LDA run on Pd2NiSi6 [P-3m1], with the lattice vectors of Co2NiSi6 finished: near-Fermi-level density of states (DOS, window half-width ≈ 0.2 eV) = 0.266 states/eV per atom
GGA-PBEsol run on Ti2CuZnSi4 [P-4m2], on the lattice of Hf2CuZnSi4 finished: near-Fermi-level density of states (DOS, window half-width ≈ 0.2 eV) = 0.209 states/eV per atom
vdW-DF-cx run on ScAlTe2H2 [Pmm2], at p = 16 GPa finished: near-Fermi-level density of states (DOS, window half-width ≈ 0.2 eV) = 0.187 states/eV per atom
GGA-PBEsol run on LaFePS [P4/nmm] finished: near-Fermi-level density of states (DOS, window half-width ≈ 0.2 eV) = 0.552 states/eV per atom
GGA-PBEsol run on BaGa2H2 [P-3m1] finished: near-Fermi-level density of states (DOS, window half-width ≈ 0.2 eV) = 0.057 states/eV per atom
SCAN run on delta-titanium mononitride, biaxially strained by +2% in the (001) plane, cell otherwise fixed finished: near-Fermi-level density of states (DOS, window half-width ≈ 0.2 eV) = 0.439 states/eV per atom, Fermi-surface average of v_F = 6.904 10⁵ m/s
GGA-PBEsol run on Be4TiV [F-43m], +1.6% (110) biaxial strain finished: near-Fermi-level density of states (DOS, window half-width ≈ 0.2 eV) = 0.739 states/eV per atom, spin polarisation of the electronic states near the Fermi level = -45.91 %, maximum spin magnetic moment on a single atom = 1.367 Bohr magnetons, E(ε) − E(0) = 4.480 meV/atom, average in-plane stress (tensile positive) = 4.811 GPa
GGA-PBEsol run on Hf2TiCN2 [Imm2], +2.25% (001) biaxial strain finished: near-Fermi-level density of states (DOS, window half-width ≈ 0.2 eV) = 0.320 states/eV per atom, E(ε) − E(0) = 18.90 meV/atom, average in-plane stress (tensile positive) = 12.26 GPa
GGA-PBEsol run on Al3P2As [P-3m1], +3% biaxial strain in the (0001) plane finished: near-Fermi-level density of states (DOS, window half-width ≈ 0.2 eV) = 0.356 states/eV per atom, E(ε) − E(0) = 14.37 meV/atom, average in-plane stress (tensile positive) = 4.534 GPa
r2SCAN+rVV10 run on Ti2SiPb [P-6m2], -1.5% (0001) biaxial strain finished: near-Fermi-level density of states (DOS, window half-width ≈ 0.2 eV) = 0.665 states/eV per atom
GGA-PBEsol run on CuCo2AlO4 [C2/m], +0.75% (001) biaxial strain finished: near-Fermi-level density of states (DOS, window half-width ≈ 0.2 eV) = 0.340 states/eV per atom, E(ε) − E(0) = 1.159 meV/atom, average in-plane stress (tensile positive) = 2.706 GPa
GGA-PBEsol run on cubic perovskite CaVO3, at p = 2.5 GPa finished: near-Fermi-level density of states (DOS, window half-width ≈ 0.2 eV) = 0.292 states/eV per atom, spin polarisation of the electronic states near the Fermi level = 10.79 %, maximum spin magnetic moment on a single atom = 0.207 Bohr magnetons
LAK run on rock-salt hafnium mononitride [Fm-3m] finished: near-Fermi-level density of states (DOS, window half-width ≈ 0.2 eV) = 0.301 states/eV per atom, Fermi-surface average of v_F = 10.97 10⁵ m/s
LDA run on Ge2InGaTe5 [P3m1] finished: near-Fermi-level density of states (DOS, window half-width ≈ 0.2 eV) = 0.365 states/eV per atom
LDA run on Si2GeSn [P3m1], +1% uniaxial strain along [0001] finished: near-Fermi-level density of states (DOS, window half-width ≈ 0.2 eV) = 0.109 states/eV per atom, E(ε) − E(0) = 1.011 meV/atom, stress along the uniaxial loading direction (positive for tension) = 1.405 GPa
r²SCAN run on SnPbGe2 [P-4m2], -1.5% (110) biaxial strain (remark: doubtful) finished: near-Fermi-level density of states (DOS, window half-width ≈ 0.2 eV) = 0.069 states/eV per atom
vdW-DF-cx run on beta-niobium subnitride [P-31m], -1.2% (0001) biaxial strain finished: near-Fermi-level density of states (DOS, window half-width ≈ 0.2 eV) = 0.375 states/eV per atom
PW91 run on ZrTa2NbN4 [P2/m] finished: near-Fermi-level density of states (DOS, window half-width ≈ 0.2 eV) = 0.391 states/eV per atom
LDA run on La2ScHf [Pmm2] (remark: doubtful) finished: near-Fermi-level density of states (DOS, window half-width ≈ 0.2 eV) = 1.580 states/eV per atom
GGA-PBEsol run on TaHf2C3 [P-3m1], with the lattice vectors of TaNb2C3 finished: near-Fermi-level density of states (DOS, window half-width ≈ 0.2 eV) = 0.222 states/eV per atom, orientationally averaged unscreened plasma frequency = 5.377 eV, intraband plasma energy for polarisation parallel to the basal plane = 5.357 eV, c-axis Drude plasma frequency = 5.418 eV, ρ × λ (directional average) = 12.78 10⁻¹⁶ Ω m², ρλ perpendicular to the c-axis = 12.86 10⁻¹⁶ Ω m²
LDA run on SbNbAs2Br2 [P-6m2] finished: near-Fermi-level density of states (DOS, window half-width ≈ 0.2 eV) = 0.726 states/eV per atom
GGA-PBEsol run on HfCr2N3 [I4/mmm] finished: near-Fermi-level density of states (DOS, window half-width ≈ 0.2 eV) = 0.464 states/eV per atom, spin polarisation of the electronic states near the Fermi level = 36.16 %, maximum spin magnetic moment on a single atom = 2.549 Bohr magnetons
revPBE run on MoNbN2 [P-6m2], -1.6% strain applied along the [0001] axis finished: near-Fermi-level density of states (DOS, window half-width ≈ 0.2 eV) = 0.450 states/eV per atom, Fermi-surface average of v_F = 4.028 10⁵ m/s
GGA-PBEsol run on Cd2ZnN2 [I4/mmm], +1.5% uniaxial strain along [110] finished: near-Fermi-level density of states (DOS, window half-width ≈ 0.2 eV) = 0.096 states/eV per atom, E(ε) − E(0) = 0.716 meV/atom, stress along the uniaxial loading direction (positive for tension) = 1.056 GPa
GGA-PBE run on WMo3 [Cmmm] finished: near-Fermi-level density of states (DOS, window half-width ≈ 0.2 eV) = 0.600 states/eV per atom, Fermi-surface average of v_F = 7.229 10⁵ m/s
LDA run on AlW2Mo3 [Pm], -1% (100) biaxial strain finished: near-Fermi-level density of states (DOS, window half-width ≈ 0.2 eV) = 0.547 states/eV per atom
r²SCAN run on LiBe2SiGe [P4/nmm], -1% (001) biaxial strain (remark: doubtful) finished: near-Fermi-level density of states (DOS, window half-width ≈ 0.2 eV) = 0.198 states/eV per atom
GGA-PBEsol run on cubic perovskite SrNbO3 [Pm-3m] (remark: doubtful) finished: near-Fermi-level density of states (DOS, window half-width ≈ 0.2 eV) = 0.247 states/eV per atom
rev-vdW-DF2 run on TaReS2Se2 [P-6m2] finished: near-Fermi-level density of states (DOS, window half-width ≈ 0.2 eV) = 0.702 states/eV per atom, spin polarisation of the electronic states near the Fermi level = 18.89 %, maximum spin magnetic moment on a single atom = 0.359 Bohr magnetons
PW91 run on AuCu2Sn [Amm2] finished: near-Fermi-level density of states (DOS, window half-width ≈ 0.2 eV) = 0.290 states/eV per atom
GGA-PBEsol run on W4CoAg [R-3m], with the lattice vectors of W4CoCu finished: near-Fermi-level density of states (DOS, window half-width ≈ 0.2 eV) = 1.210 states/eV per atom, spin polarisation of the electronic states near the Fermi level = -1.53 %, maximum spin magnetic moment on a single atom = 0.316 Bohr magnetons
GGA-PBEsol run on Pt5Rh3 [I4/mmm] finished: near-Fermi-level density of states (DOS, window half-width ≈ 0.2 eV) = 1.746 states/eV per atom